DFT results

F_i in low-density a-InGaZnO4 (ρ = 5.24 g/cm³), site occupied as fluoride at defect charge -1, F bound 1.96 Å from Zn and 2.17 Å from In, electron chemical potential at the CBM, ½F2 reference state; DFT-HSE06 (remark: a learned potential made the glass; not checked against measurements; one site in one model); formation energy (charge -1) -3.31 eV
CHC(C)C(CH3)CO on the (10-15) surface of ruthenium; r2SCAN+rVV10//rev-vdW-DF2 (remark: the same calculation in rev-vdW-DF2 missed its lab check); formation energy (against CH4(g), H2O(g) and H2(g)) 5.66 eV
Mo(CH3C(CH2)(CH3)N)((CH3)3CN) adsorbed on Si-terminated tetragonal MoSi2(112); optB88-vdW//rev-vdW-DF2 (remark: the same calculation in rev-vdW-DF2 missed its lab check); formation energy (against Mo(s), CH4(g), NH3(g) and H2(g)) 3.77 eV
SiH3 on the (111) surface of rhodium precovered with 7.0 chlorine atoms per nm², A = 1.01 nm²; r2SCAN+rVV10//rev-vdW-DF2 (remark: the same calculation in rev-vdW-DF2 missed its lab check on clean surfaces; an adsorbed state may be short-lived; the slab's lower magnetic state isn't used); formation energy (against SiH4(g) and H2(g)) -1.24 eV
Hf(CH3)Cp adsorbed on Si-terminated HfSi(210) (axes b < c < a); r2SCAN+rVV10//rev-vdW-DF2 (remark: the same calculation in rev-vdW-DF2 missed its lab check); formation energy (against Hf(s), CH4(g) and H2(g)) 4.40 eV
CH3C(O)CH2O adsorbed on Cu(111); optB88-vdW//rev-vdW-DF2 (remark: the same calculation in rev-vdW-DF2 missed its lab check); formation energy (against CH4(g), H2O(g) and H2(g)) 3.16 eV
SiH3SiH adsorbed on Co/Si-terminated CoSi(100); optB88-vdW//rev-vdW-DF2 (remark: the same calculation in rev-vdW-DF2 missed its lab check); formation energy (against SiH4(g) and H2(g)) -1.63 eV
Zn(hfac) adsorbed on Ir(111), hfac: hexafluoroacetylacetonate; optB88-vdW//rev-vdW-DF2 (remark: the same calculation in rev-vdW-DF2 missed its lab check); formation energy (against Zn(s), H2O(g), CH4(g), HF(g) and H2(g)) 7.27 eV
Mo(PF) adsorbed on Mo(110); r2SCAN+rVV10//rev-vdW-DF2 (remark: the same calculation in rev-vdW-DF2 missed its lab check; some starts fell apart, so it may be short-lived); formation energy (against Mo(s), HF(g), PH3(g) and H2(g)) -1.66 eV
Al(hfac)I adsorbed on Al-terminated θ-CuAl2(001), hfac: hexafluoroacetylacetonate; optB88-vdW//rev-vdW-DF2 (remark: the same calculation in rev-vdW-DF2 missed its lab check); formation energy (against Al(s), HI(g), H2O(g), CH4(g), HF(g) and H2(g)) 3.88 eV
molecular O2 at an interstitial site in a-In-Ga-O (In:Ga atomic ratio 1:5), site next to a void, relaxing at q = 0 to triplet O2 with no O–metal bonds, Fermi level at the CBM, referenced to gas-phase O2; DFT-HSE06 (remark: a learned potential made the glass; not checked against measurements, and a related check on crystals missed; without dispersion; one site in one model; includes a lasting rearrangement of the glass); formation energy (charge -1) 0.28 eV; formation energy (charge -2) -0.29 eV
+2 charged peroxide defect (self-trapped holes) in amorphous indium gallium zinc oxide (In:Ga:Zn = 4:1:1), within a few angstroms of one oxygen site at the valence band top, originally bonded to zinc at 1.98 Å and indium at 2.05 and 2.13 Å, Fermi level at the conduction band bottom, relative to the film without the defect; DD-PBE0 (remark: a learned potential made the glass; not checked against measurements, and a related check on crystals missed; one site in one model); formation energy (charge +2) 3.10 eV